{"formula": "cubic Sr2FeCrSe6", "sg": "Fm-3m", "case": "at 4 GPa", "xc": "PBEsol", "magnetization M [μ_B/atom]": 0.6}
{"formula": "Fe5PtPdNi", "sg": "Immm", "xc": "PBEsol", "magnetization M [μ_B/atom]": 1.8}
{"formula": "RuRhCo6", "sg": "Pmm2", "case": "-1% biaxial strain in the (001) plane", "xc": "r2SCAN", "magnetization M [μ_B/atom]": 1.4}
{"formula": "BaFeRhO6", "sg": "P312", "case": "at 3 GPa", "xc": "BLYP", "remark": "doubtful", "magnetization M [μ_B/atom]": 0.1}
{"formula": "tetragonal VPd6In", "sg": "P4/mmm", "xc": "optB88-vdW", "magnetization M [μ_B/atom]": 0.1}
{"formula": "CrAu2", "sg": "Pnma", "case": "at 12 GPa", "xc": "PBEsol", "magnetization M [μ_B/atom]": 0.0}
{"formula": "CuCdSn4O6", "sg": "Pm", "xc": "HSE06", "remark": "doubtful: a missing or small moment may come from starting with too little spin, or none", "magnetization M [μ_B/atom]": 0.0}
{"formula": "beta-MnO2", "sg": "P42/mnm", "xc": "LDA (VWN)", "magnetization M [μ_B/atom]": 0.0}
{"formula": "RbTiBr3", "sg": "P63/mmc", "case": "-2.4% biaxial strain in the (11-20) plane", "xc": "PBEsol", "magnetization M [μ_B/atom]": 0.3}
{"formula": "Cs2KVBr6", "sg": "Fm-3m", "case": "spins alternating (111) planes", "xc": "PBEsol", "magnetization M [μ_B/atom]": 0.0}
{"formula": "tetragonal MnZn", "sg": "P4/mmm", "xc": "TPSS", "magnetization M [μ_B/atom]": 1.4}
{"formula": "tetragonal Mn4Fe2PbAs", "sg": "P-4m2", "xc": "PBEsol", "remark": "doubtful", "magnetization M [μ_B/atom]": 0.6}
{"formula": "cubic EuRh2", "sg": "Fd-3m", "case": "-1.2% biaxial strain in the (001) plane", "xc": "BEEF-vdW", "magnetization M [μ_B/atom]": 2.1}
{"formula": "tetragonal Li2PbCrO4", "sg": "I-42m", "xc": "HSE06", "magnetization M [μ_B/atom]": 0.2}
{"formula": "orthorhombic Fe5In2Si", "sg": "Fmmm", "xc": "HSE06", "remark": "not the ground state", "magnetization M [μ_B/atom]": 1.2}
{"formula": "tetragonal HfCrIr6", "sg": "P4/mmm", "xc": "LDA", "magnetization M [μ_B/atom]": 0.0}
{"formula": "monoclinic Mn3FeSn2F12", "sg": "C2", "xc": "PBEsol", "magnetization M [μ_B/atom]": 1.1}
{"formula": "Co4Ni3Ga", "sg": "I4/mmm", "case": "-1% biaxial strain in the (001) plane", "xc": "PBEsol", "magnetization M [μ_B/atom]": 0.9}
{"formula": "trigonal TiWAl10", "sg": "P312", "xc": "HSE06", "magnetization M [μ_B/atom]": 0.1}
{"formula": "tetragonal EuIr2Sb2", "sg": "I4/mmm", "case": "on the lattice of EuNi2Sb2", "xc": "PBEsol+SOC", "magnetization M [μ_B/atom]": 1.4}
{"formula": "Mn2CoInN", "sg": "P4/mmm", "xc": "SCAN", "magnetization M [μ_B/atom]": 1.5}
{"formula": "hexagonal Mn4HgGaC2", "sg": "P-6m2", "case": "spins alternating (11-20) planes", "xc": "PBEsol", "magnetization M [μ_B/atom]": 0.0}
{"formula": "Gd2Zr2O7", "sg": "C2/m", "xc": "HSE06", "magnetization M [μ_B/atom]": 1.3}
{"formula": "CrMn2I6", "sg": "C2/m", "xc": "BEEF-vdW", "magnetization M [μ_B/atom]": 1.6}
{"formula": "TaFe7", "sg": "Fm-3m", "case": "on the lattice of TaPd7", "xc": "r2SCAN", "magnetization M [μ_B/atom]": 2.3}
{"formula": "tetragonal V3Fe2", "sg": "P4/mmm", "xc": "EV93", "magnetization M [μ_B/atom]": 0.2}
{"formula": "monoclinic MnFe5CoGe", "sg": "P2/m", "xc": "HISS", "magnetization M [μ_B/atom]": 2.5}
{"formula": "Eu6FeCoC8", "sg": "P-1", "xc": "PBEsol", "remark": "doubtful", "magnetization M [μ_B/atom]": 2.5}
{"formula": "HfVS2Se2", "sg": "P-3m1", "case": "on the lattice of HfTaS2Se2", "xc": "rVV10", "magnetization M [μ_B/atom]": 0.2}
{"formula": "orthorhombic CoNi6Cu5", "sg": "Immm", "xc": "PBEsol", "magnetization M [μ_B/atom]": 0.3}
{"formula": "tetragonal USbBi", "sg": "P4/nmm", "xc": "LDA+SOC", "magnetization M [μ_B/atom]": 0.0}
{"formula": "trigonal Ru2Mn", "sg": "P-3m1", "case": "on the lattice of Fe2Mn", "xc": "LDA", "magnetization M [μ_B/atom]": 0.3}